Computed values

According to r2SCAN, ZnGa2GeN4 in Pmn21, No. 31 has an average surface energy γ_avg of the Wulff particle of 1.99 J/m2, a largest {hkl} Wulff area fraction of 38 %, a flatness of the equilibrium crystal habit of 1.036 and an E_f of a 5 nm nanoparticle of -0.310 eV/atom.
At the r2SCAN level, SrLa4Pt4 in Pnma shows an average surface energy γ_avg of the Wulff particle of 0.832 J/m2, a largest {hkl} Wulff area fraction of 21 %, a flatness of the equilibrium crystal habit of 1.03, an elongation ratio of the Wulff shape of 1, a sphericity of the Wulff shape of 0.97 and an E_f of a 5 nm nanoparticle of -0.914 eV/atom.
According to r2SCAN, InIrO4 in P2/c, No. 13 has an average surface energy γ_avg of the Wulff particle of 1.149 J/m2, a largest {hkl} Wulff area fraction of 31 %, a flatness of the equilibrium crystal habit of 1.19, an elongation ratio of the Wulff shape of 1.26, a sphericity of the Wulff shape of 0.91 and an E_f of a 5 nm nanoparticle of -1.056 eV/atom.
At the r2SCAN level, SrMg(CO3)2 in R-3c, No. 167 shows an average surface energy γ_avg of the Wulff particle of 0.53 J/m2, a largest {hkl} Wulff area fraction of 80 %, a flatness of the equilibrium crystal habit of 1.303, an elongation ratio of the Wulff shape of 1, a sphericity of the Wulff shape of 0.86 and an E_f of a 5 nm nanoparticle of -2.274 eV/atom.
At the r2SCAN level, AuTi5N4 in P63/mmc, No. 194 shows an average surface energy γ_avg of the Wulff particle of 1.974 J/m2, a flatness of the equilibrium crystal habit of 1.04, an elongation ratio of the Wulff shape of 1, a sphericity of the Wulff shape of 0.93 and an E_f of a 5 nm nanoparticle of -1.473 eV/atom.
At the r2SCAN level, Sc8ZrN6 in C2/m, No. 12 shows an average surface energy γ_avg of the Wulff particle of 1.41 J/m2, a largest {hkl} Wulff area fraction of 65 %, a flatness of the equilibrium crystal habit of 1.031, an elongation ratio of the Wulff shape of 1.01, a sphericity of the Wulff shape of 0.83 and an E_f of a 5 nm nanoparticle of -1.544 eV/atom.
At the PBEsol level, Sc5Bi4Te in I4/m shows an average surface energy γ_avg of the Wulff particle of 0.514 J/m2, a flatness of the equilibrium crystal habit of 1, an elongation ratio of the Wulff shape of 1, a sphericity of the Wulff shape of 0.81 and an E_f of a 5 nm nanoparticle of -0.715 eV/atom.
According to r2SCAN, MoGeSi in I4mm, No. 107 has an average surface energy γ_avg of the Wulff particle of 2.025 J/m2, a largest {hkl} Wulff area fraction of 32 %, a flatness of the equilibrium crystal habit of 1, an elongation ratio of the Wulff shape of 1, a sphericity of the Wulff shape of 0.96 and an E_f of a 5 nm nanoparticle of -0.032 eV/atom.
According to r2SCAN, LaNiBi2 in P4/nmm, No. 129 (face: (1 1 1)) has an average surface energy γ_avg of the Wulff particle of 0.70 J/m2, a largest {hkl} Wulff area fraction of 51 %, a flatness of the equilibrium crystal habit of 1.008, an elongation ratio of the Wulff shape of 1, a sphericity of the Wulff shape of 0.96 and an E_f of a 5 nm nanoparticle of -0.478 eV/atom.
According to PBEsol, PrIr3B2 in P6/mmm (face: (0 0 1)) has an average surface energy γ_avg of the Wulff particle of 2.01 J/m2, a largest {hkl} Wulff area fraction of 32 %, a flatness of the equilibrium crystal habit of 1.28, an elongation ratio of the Wulff shape of 1, a sphericity of the Wulff shape of 0.95 and an E_f of a 5 nm nanoparticle of -0.406 eV/atom.
According to r2SCAN, Zr5N6 in P63/mcm, No. 193 has an average surface energy γ_avg of the Wulff particle of 1.68 J/m2, a largest {hkl} Wulff area fraction of 56 %, a flatness of the equilibrium crystal habit of 1, an elongation ratio of the Wulff shape of 1.06, a sphericity of the Wulff shape of 0.95 and an E_f of a 5 nm nanoparticle of -1.586 eV/atom.
According to r2SCAN, Y2Hf2N3 in R-3m, No. 166 has an average surface energy γ_avg of the Wulff particle of 1.339 J/m2, a largest {hkl} Wulff area fraction of 97 %, a flatness of the equilibrium crystal habit of 1, an elongation ratio of the Wulff shape of 1.12, a sphericity of the Wulff shape of 0.81 and an E_f of a 5 nm nanoparticle of -1.490 eV/atom.